Computed values

- fcc Au STGB (Σ = 59, rotation axis [1-10], GB plane (553)): r²SCAN (remark: not checked against measurements) work of separation relative to the crystal's relaxed free surfaces 1.53 J m-2, Griffith work of fracture of the perfect crystal on the boundary planes 1.88 J m-2
- an O vacancy near the interface of amorphous HfO2 on amorphous InGa3Zn2O8, 5.0 Å into the amorphous InGa3Zn2O8 from interface 1, at a site bonded to 2 Ga + 1 Zn: HSE06 (remark: one site in one model; one charge is only metastable; includes a wider rearrangement of the stack; a lower structure may be missing; this method missed its lab check) +2/+1 CTL referenced to the VBM of amorphous InGa3Zn2O8 4.59 eV, (+2/+1) charge transition level below the CBM of amorphous InGa3Zn2O8 -1.73 eV, +2/+1 CTL referenced to the VBM of amorphous HfO2 4.18 eV, (+2/+1) charge transition level below the CBM of amorphous HfO2 1.38 eV
- a-InGaZnO (In:Ga:Zn = 1:3:6), O atom (bonded to 1 In, 1 Ga and 1 Zn; 3.29 Å from the defect) at an O vacancy (charge 0; the missing O was bonded to 1 In, 2 Ga and 1 Zn; nearest metals Ga at 1.7 Å, Ga at 1.7 Å, Zn at 1.8 Å, In at 2.7 Å and Ga at 3.2 Å): LAK on r2SCAN geometries (remark: such values missed their lab check; a learned potential made the glass) ¹⁷O quadrupolar coupling constant C_Q 5.53 MHz
- gas-phase dissociative electron attachment e⁻ + Zr(OMe)4(OH2) → Zr(OMe)3(OH2) + OCH3⁻: r2SCAN-D4//ωB97X-D3(BJ) (remark: not checked against measurements) thermodynamic threshold (T = 0 K) 3.25 eV
- amorphous Ga-Zn oxide (Ga:Zn = 2:1), Zn atom (bonded to 4 O at 1.91 to 2.03 Å), defect-free, quenched sample 1: r2SCAN with semicore states (remark: such values missed their lab check; a learned potential made the glass) ⁶⁷Zn quadrupolar coupling constant C_Q -20.4 MHz
- boron nitride (F-43m), As interstitial defect: r²SCAN (remark: the spin is unsure; a lower state may be missing; the guest may have taken a host atom's site) number of singly occupied orbitals in the +3 charge state 0.0, number of singly occupied orbitals in the +1 charge state 0.0, number of singly occupied orbitals in the 0 charge state 1, number of singly occupied orbitals in the -1 charge state 0.0, As local moment for q = 0 (PAW sphere) 0.02 μ_B
- disordered RuO2 adlayer on Ru(0001) with surface OH coverage of 3.8 per nm² (model of native RuOx on Ru), butanethiol adsorbed, surface cell area 1.57 nm²: r2SCAN+rVV10 (remark: one patch of a glass that a learned potential made) Δμ per cell on adsorption (positive for positive end outward) 0.44 e Å, adsorbate-induced work function shift -0.50 eV, zero-point energy (ZPE) contribution to the adsorption energy 0.07 eV, ΔS_ads (harmonic, 250 °C, 1 bar) -203 J/(mol K)
- nickel monosilicide (Pnma), free-standing [100] NW (diameter 0.42 nm), wire stoichiometry Ni3Si3, 6 atoms in the 1D unit cell, temperature 300 K, axial current flow: PBEsol on rescaled r2SCAN geometries (remark: not checked against measurements; partly reconstructed from the ideal cut) ballistic-limit conductance (chemical potential shift Δμ = -0.2 eV) 1.55 G₀, ballistic-limit conductance (chemical potential shift Δμ = -0.1 eV) 0.433 G₀, ballistic-limit conductance (chemical potential shift Δμ = +0.1 eV) 0.800 G₀, ballistic-limit conductance (chemical potential shift Δμ = +0.2 eV) 1.79 G₀
- amorphous Al2O3 with 7.2 OH per nm², reaction EtSH → SEt* + H* (by S-H scission; EtSH = ethanethiol), 1.11 nm² cell: r2SCAN+rVV10 (remark: not checked against measurements; one patch of a glass that a learned potential made; the slab has a lower form) reaction energy from the separated reactants to the adsorbed products -0.27 eV
- ordered Hf0.5Zr0.5O2 (P21), substitutional Ge impurity at the Hf site, alloy with ordered site occupancies: DD-RSH-CAM q_min (lowest stable charge state) -2 e
- Sr3Ag2 (R-3), r2SCAN lattice parameters and atomic positions: LAK + Boltzmann transport with a constant mean free path (remark: not checked against measurements) orbital MR (B ⊥ I, Bλ = 100 T nm, three-axis average) 6.1 %, orbital MR (B ⊥ I, Bλ = 1000 T nm, three-axis average) 110 %, orbital Δρ/ρ (B ∥ I, three-axis average, Bℓ = 100 T nm) 3.7 %, orbital Δρ/ρ (B ∥ I, three-axis average, Bℓ = 1000 T nm) 44 %
- surface dissociation step CH(ad) → C(ad) + H(ad) on CoAl(110), Al/Co termination: harmonic transition-state theory on rev-vdW-DF2 (remark: this method missed its lab check on barriers; a lower minimum than the products' lies just after the saddle) log10 kb (s⁻¹ per site, unit coverages) at 300 °C 5.3
- Hf0.5Zr0.5O2 in the tetragonal P42/nmc structure with La replacing 12.5% of the cations, charge-balanced by vacancies on 3.12% of the O sites, lattice-matched to the polar phase's (111) plane under +2% biaxial strain, own minimum-energy orientation, cation disorder from a single Hf14Zr14La4O62 SQS: PBEsol (remark: not checked against measurements; the tetragonal cell is distorted, and is tetragonal only on average) tr(ε∞)/3 5.22
- gas-phase reaction BiH2(NiPr2) → BiH2 + NiPr2: a collision-limit estimate on CCSD(T)//PBE0-D3(BJ) (remark: not checked against measurements) log10 of an upper bound on the high-pressure rate constant in s⁻¹ at 200 °C 1.3, log10 of an upper bound on the high-pressure rate constant in s⁻¹ at 300 °C 4.3, log10 of an upper bound on the high-pressure rate constant in s⁻¹ at 400 °C 6.4
- amorphous MoO3 surface bearing 4.1 OH groups per square nanometer, a model of the native oxide on Mo metal, reaction O-H* + Hf(NMe2)4 → O-Hf(NMe2)3* + HNMe2 (Hf(NMe2)4 = tetrakis(dimethylamido)hafnium), supercell area 1.46 nm², p_gas = 10 Pa: transition-state theory on r2SCAN+rVV10 (remark: not checked against measurements; a structure isn't fully relaxed; an upper limit; its electronic state is in doubt; one patch of a glass that a learned potential made; the path was followed in a higher electronic state) Arrhenius activation energy of the gaseous product's desorption step, 250 °C 1.31 eV, log10(A_des / s⁻¹) for the gaseous product at 250 °C 18.8, log10 of the first-order rate constant for desorption of the gaseous product in s⁻¹ at 250 °C 6.2
- isolated neutral Rb–La diatomic system, lowest potential curve found, separated-atom asymptote set to zero: scalar-relativistic ωB97M-V (remark: not checked against measurements) interatomic potential energy U(r) at r = 1.4 Å 63.94 eV, interatomic potential energy U(r) at r = 1.5 Å 45.28 eV, interatomic potential energy U(r) at r = 1.6 Å 32.39 eV, interatomic potential energy U(r) at r = 1.8 Å 16.93 eV, interatomic potential energy U(r) at r = 2 Å 8.679 eV, interatomic potential energy U(r) at r = 2.2 Å 4.219 eV